Calculated properties

Formula  Space group  System  Functional  Remark  Result
am-InGaZnO4 with a surface OH concentration of 6.9 per nm²  -  Ti atom (in C6H14O2Ti; bonded to 2 O, and to 2 O of the surface) of the adsorbed product of the step O-H* + O-Ti(OiPr)3* → (O)2Ti(OiPr)2* + iPrOH (earlier: Ti(OiPr)4 binds at O-H and loses OiPr as iPrOH), surface coverage 0.86 nm⁻²  r2SCAN on r2SCAN+rVV10 geometries  one small patch, and a learned potential made the glass; the surface is metastable, as it has a lower form; the product may have lower forms  ground-state Bader charge of Ti 2.22 e; final-state Bader charge of Ti, including the core-hole charge 2.02 e; Bader electrons gained by the adsorbate upon core-hole creation (overestimates the charge transfer) 0.61
TiN(111)/orthorhombic Hf0.5Zr0.5O2/TiN(111) stack  -  Ti atom (bonded to 2 O at 2.01 to 2.12 Å, 3 N at 2.07 to 2.16 Å and 1 Al at 2.88 Å; bonded to the added Al; in the electrode's outer plane that the polarization points towards) at Al on Zr's site (2.8 Å into the orthorhombic Hf0.5Zr0.5O2 from the electrode's outer plane that the polarization points towards) in a stack  r2SCAN  one small model of the interface; the stack's own moments are left out  ground-state Bader charge of Ti 1.62 e
hydroxyl-covered anatase TiO2(001) with a terminal OH density of 4.7 × 10¹⁴ cm⁻²  -  surface Ti atom (bonded to 5 O, and to F of the adsorbate; 1.7 Å below the adsorbate-free surface's top heavy atom; Ti-O 1.75 to 2.14 Å, Ti-adsorbate F 2.03 Å) beside intact adsorbed MoF6, surface coverage 0.78 nm⁻²  r2SCAN on r2SCAN+rVV10 geometries  the real surface's full reconstruction is left out; at best metastable, as a reacted form is lower  ground-state Bader charge of Ti 2.32 e; final-state Bader charge of Ti, including the core-hole charge 2.13 e
TiN(001)–amorphous ZrO2–TiN(001) junction with O added at an areal density of 5.2 nm⁻²  -  Ti atom (bonded to 1 O at 1.97 Å and 5 N at 2.10 to 2.15 Å; 2.0 Å from the defect's centre; in the electrode's outer plane) at an O vacancy (2.0 Å into the amorphous ZrO2 from the electrode's outer plane) in a stack  r2SCAN  one small model of the interface; includes a wider rearrangement of the stack; atoms move off their sites; the defect has rebonded away from its first site  ground-state Bader charge of Ti 2.03 e
tungsten carbide (WC)  P-6m2  interstitial Ti (Ti_i) diffusion  r2SCAN  -  Bader charge on Ti in the most stable configuration 0.86 e; magnetic moment of the titanium atom in the minimum-energy configuration 0 μB; defect-induced volume change upon relaxation, lowest-energy state 15.9 Å³; shortest Ti-C distance in the lowest-energy state 2.08 Å; shortest Ti-W distance in the lowest-energy state 2.28 Å
OsAl  Pm-3m  Ti diffusion by exchange with a vacancy, replacing aluminum, with an aluminum-site vacancy as its partner  r2SCAN  -  q_Bader(Ti) at the transition state 1.45 e; local magnetic moment on Ti in the transition state 0 μB; relaxation volume ΔV_rel at the transition state 2.6 Å³; shortest Ti–Os separation in the transition-state geometry 2.41 Å
HZO (HfZrO4)  Pc  complex of Ti at the Hf position and Y at the Hf position, polar orthorhombic phase, Hf and Zr in alternate (001) planes, charge -1, atom: Ti with 7 O at 1.82 to 2.50 Å, part of the defect  r2SCAN  -  ground-state Bader charge of Ti 2.31 e
bare (0001)-oriented titanium surface  -  surface Ti atom (bonded to 9 Ti, and to S of the adsorbate; 0.1 Å below the adsorbate-free surface's top heavy atom) beside reacted EtSH (split into C2H5S (on Ti) and H (on Ti)), surface coverage 0.84 nm⁻²  r2SCAN on r2SCAN+rVV10 geometries  other products may be lower  ground-state Bader charge of Ti -0.12 e; final-state Bader charge of Ti, including the core-hole charge -0.64 e
monoclinic zirconia  P21/c  complex of Mg at the Zr position and Ti at the Zr position, charge 0, atom: Ti with 7 O at 1.81 to 2.47 Å, part of the defect  r2SCAN  -  ground-state Bader charge of Ti 2.30 e
β-Ga2O3  C2/m  Ti on Ga's site next to a vacancy of Ga, charge -2, on the Ga site with 4 O at 1.84 to 1.87 Å, atom: Ti with 6 O at 1.92 to 1.99 Å, part of the defect  r2SCAN  -  ground-state Bader charge of Ti 2.33 e
Ti substituting for Ni in amorphous Ni50Ta50  -  mean across local environments, one per site  r2SCAN  a learned potential made the glass  QTAIM charge of Ti 1.10 e; V_Bader(Ti) 10.1 Å³; on-site magnetic moment of Ti 0 μB; d_NN of Ti 2.36 Å
trinickel silicide (Ni3Si)  Pm-3m  added Ti atom, in a Ni site, the original Ni pushed off it  r2SCAN  -  q_Bader(Ti) 1.47 e; atomic magnetic moment of titanium 0.02 μB; defect relaxation volume 24.7 Å³; shortest Ti-Ni interatomic distance 2.48 Å; shortest Ti-Si interatomic distance 2.64 Å
am-HfO2 with a surface OH concentration of 6.7 per nm²  -  Ti atom (bonded to 4 F, and to 2 O of the surface) of intact adsorbed TiF4, surface coverage 0.84 nm⁻²  r2SCAN on r2SCAN+rVV10 geometries  one small patch, and a learned potential made the glass; partly dissociated, with a bond stretched by over 18%; a bond of the surface opens  ground-state Bader charge of Ti 2.45 e
niobium disilicide (NbSi2)  P6222  interstitial Ti (Ti_i) diffusion  r2SCAN  -  Bader charge on Ti in the most stable configuration 0.96 e; magnetic moment of the titanium atom in the minimum-energy configuration 0 μB; defect-induced volume change upon relaxation, lowest-energy state 20.2 Å³; shortest Ti-Si distance in the lowest-energy state 2.33 Å; shortest Ti-Nb distance in the lowest-energy state 2.55 Å
Ti atom dissolved interstitially in amorphous Zr41Si11N48  -  relaxed from the largest voids, site-averaged  r2SCAN  a learned potential made the glass  q_Bader(Ti) at the lowest-barrier saddle point 1.42 e; Bader volume of Ti at the transition state of the easiest hop 11.7 Å³; on-site magnetic moment of titanium at the saddle point of the lowest-activation-energy hop 0.5 μB; nearest-neighbor distance of Ti at the saddle point of the lowest-barrier hop 1.97 Å
bare (110)-oriented tungsten surface  -  Ti atom (in Br2Ti; bonded to 2 Br, and to 4 W of the surface) of reacted TiBr4 (split into Br2Ti (on W) and 2 × Br (on W)), surface coverage 0.88 nm⁻²  r2SCAN on r2SCAN+rVV10 geometries  other products may be lower  ground-state Bader charge of Ti 1.28 e; final-state Bader charge of Ti, including the core-hole charge 0.90 e; Bader electrons gained by the adsorbate upon core-hole creation (overestimates the charge transfer) 1.29
bare, unpassivated (110) InP  -  Ti atom (in Cl3Ti; bonded to 3 Cl, and to P of the surface) of the adsorbed product of the step TiCl4 → TiCl3* + Cl*, surface coverage 0.68 nm⁻²  r2SCAN on r2SCAN+rVV10 geometries  the product may have lower forms  ground-state Bader charge of Ti 1.83 e